First-principles data

| Crystal | Space group | System | Functional | Result |
|---|---|---|---|---|
| VPbNSb | P3m1, no. 156 | - | DFT (PBE) | magnetic moment 0.31 μB/atom |
| MgCaNH | I-4m2, no. 119 | on the lattice of CaMgNF | DFT (PBE) | effective mass of electrons 0.42 m0 |